Simulation summary

According to PBEsol + Landauer transport, F at the Σ3 (111) symmetric tilt boundary about [1-10] in bcc Mo (interstitial dopant, areal concentration 5.82×10¹⁸ m⁻²) (remark: the same calculation in r2SCAN missed its lab check on pure metals' clean boundaries; may not be converged) has a specific resistance added to the clean boundary's of 0.214 fΩ m², a specific resistance of 0.985 fΩ m², a mean electron reflection probability of 55.2 % and a Landauer conductance per area of 0.5602 ×10¹⁵ S/m².

According to scalar-relativistic LDA, a single gas-phase pair of neutral F and Ir atoms (lowest state found, E(AB) − E(A) − E(B)) (remark: not checked against measurements) has an interaction energy (0.2 Å apart) of 10760.6 eV, an interaction energy (0.25 Å apart) of 6630.1 eV, an interaction energy (0.3 Å apart) of 4265.8 eV, an interaction energy (0.35 Å apart) of 2839.6 eV, an interaction energy (0.4 Å apart) of 1964.9 eV and an interaction energy (0.45 Å apart) of 1401.2 eV.

According to PBE0-D3(BJ), the gas-phase reaction W(NEt2)6 → W(NEt2)5 + NEt2 (remark: not checked against measurements) has a bond dissociation enthalpy at 298 K of 160.4 kJ/mol and a reaction entropy at 298 K and 1 bar of 257 J/(mol K).

At the B3LYP-D4/C-PCM level, the intermediate in the aqueous oxidation of the Si-Si bond of SiH(SiH3)2-SiH3 (a cluster model of silicon) by H2O2 with HF (3 further explicit waters, etchant at 1 mol/L, its parts already together, multistep oxidation; at this point: with the bond whole) shows a Si-Si distance (bond to the leaving group) of 2.365 Å.

According to r2SCAN, Ta3Sn in Pm-3n (r2SCAN structure) has a product ρλ of resistivity and mean free path (constant mean free path) of 10.9 ×10⁻¹⁶ Ω m².

At the HSE06 level, P21/c Hf0.5Zr0.5O2 co-doped with 12.5% Gd and 6.25% Ge on the cation sublattice, charge-compensated by vacancies on 3.12% of O sites (cell and ions relaxed to zero stress, single Hf13Zr13Gd4Ge2O62 SQS cell) (remark: not checked against measurements) shows a shortest edge of the pseudocubic cell of 5.180 Å, a middle edge of the pseudocubic cell of 5.200 Å and a longest edge of the pseudocubic cell of 5.346 Å.

At the LDA on r2SCAN+rVV10 geometries level, (001)-oriented polar orthorhombic Hf0.5Zr0.5O2 (space group Pca2_1) between short-circuited titanium-terminated TiC(111) electrodes (abrupt monodomain MFM stack, ordered alloy of 8 cation layers, rs-TiC strained to the ferroelectric's lattice, P with respect to cubic fluorite) (remark: the same calculation in HSE06 missed its lab check; the film became distorted at an interface) shows an electron barrier (interface that the polarization points away from) of 0.59 eV, an electron barrier (interface that the polarization points toward) of 0.41 eV, a hole barrier (interface that the polarization points away from) of 3.37 eV and a hole barrier (interface that the polarization points toward) of 3.55 eV.

At the binary-encounter-Bethe (BEB) theory on Hartree-Fock orbitals with an ωB97M-V threshold level, gaseous GeCl3I (name: trichloroiodogermane) (remark: not checked against measurements) shows an electron-impact ionization rate coefficient (Maxwellian electrons, kT = 2 eV) of 4.1e-16 m³/s, an electron-impact ionization rate coefficient (Maxwellian electrons, kT = 3 eV) of 3.6e-15 m³/s, an electron-impact ionization rate coefficient (Maxwellian electrons, kT = 5 eV) of 2.4e-14 m³/s and an electron-impact ionization rate coefficient (Maxwellian electrons, kT = 10 eV) of 1.2e-13 m³/s.

According to r2SCAN, an extra H atom in amorphous Ti60Ni40 (in one cell, at the most stable site, with nearby atoms Ti 1.89, Ti 1.90, Ti 1.90, Ti 1.94 Å away) (remark: a learned potential made the glass) has a Bader charge of H of -0.88 e, a rough partial volume of H of 1.5 Å³, a change in the cell's magnetic moment on adding H of -0.46 μB and a largest displacement of a host atom (one of Ti) of 0.06 Å.

At the r2SCAN ΔSCF level, a defect pair of carbon at the sulfur position and hydrogen in an interstitial position in 2H-molybdenum disulfide (2H polytype, at the measured lattice, charge -1, atom: S with 3 Mo at 2.40 Å and 1 C at 2.75 Å, 2.8 Å from the defect) (remark: such values missed their lab check, which had only other elements) shows a core-level S 2p binding-energy shift (relative to the perfect crystal) of -0.53 eV, an initial-state part of the S 2p shift (relative to the perfect crystal) of -0.54 eV and a final-state (screening) part of the S 2p shift (relative to the perfect crystal) of 0.01 eV.

At the r2SCAN+rVV10 level, the etch step (*Si)SiCl3 + HCl(g) → *SiH + SiCl4(g) (HCl breaking the last Si-Si back bond; once the site has reacted with 2 HCl) on (2×1)-reconstructed Si(100) carrying one H on every dimer atom (in-plane supercell area: 1.18 nm2) (remark: not checked against measurements) shows an adsorption energy before reaction (negative if bound) of -0.17 eV.

According to a collision-limit estimate on PBE0-D3(BJ), the gas-phase reaction InF(OH)2 → In(OH)2 + F (remark: not checked against measurements) has a log10 of an upper bound on the high-pressure rate constant in s⁻¹ (200 °C) of -30.6, a log10 of an upper bound on the high-pressure rate constant in s⁻¹ (300 °C) of -22.3 and a log10 of an upper bound on the high-pressure rate constant in s⁻¹ (400 °C) of -16.4.

At the r2SCAN+rVV10 level, the reaction CHO2* → CHO* + O* at a full inhibitor layer of HCOOH (bound by HCOOH → CHO2* + ½ H2; 7.6 per nm²) on bare ruthenium(0001) (1.57 nm² periodic slab model) (remark: this method missed its lab check on layers' densities and losses; a higher saddle may lie on the way) shows an activation barrier of 2.16 eV.

At the r2SCAN level, MgO in Fm-3m (in shear on (111) along [1-10], other stresses relaxed) shows a distance between the Mg-O neighbours that the load stretches most (at 0% shear strain) of 2.098 Å, a distance between the Mg-O neighbours that the load stretches most (at 1.4% shear strain) of 2.111 Å, a distance between the Mg-O neighbours that the load stretches most (at 3.5% shear strain) of 2.133 Å, a distance between the Mg-O neighbours that the load stretches most (at 7% shear strain) of 2.173 Å, a distance between the Mg-O neighbours that the load stretches most (at 10.5% shear strain) of 2.217 Å and a distance between the Mg-O neighbours that the load stretches most (at 14% shear strain) of 2.265 Å.

At the HSE06 level, a defect pair of fluorine in an interstitial position and hydrogen in an interstitial position in m-zirconia (charge -1, spin 1/2, about C1 symmetry, nucleus: H with 1 O at 0.97 Å and 1 Zr at 2.43 Å, part of the defect, 2.43 Å from the atom with the most spin) (remark: this charge is never the stable one) shows a principal ¹H hyperfine value (smallest in size) of 7.11 MHz, a principal ¹H hyperfine value (middle in size) of 8.44 MHz and a principal ¹H hyperfine value (largest in size) of 14.8 MHz.

At the PBEsol level, the Si solute atom at the (111) surface of Cu (copper) in Fm-3m (top-layer Si_Cu substitution at the foot of the A step, unreconstructed (557) vicinal with 12.4 Å wide terraces, 1 Si per 7.6 Å of step) shows a height above the unrelaxed step edge of -2.02 Å, an offset from the unrelaxed step edge towards the lower terrace of 1.54 Å and a shortest Si-Cu distance of 2.44 Å.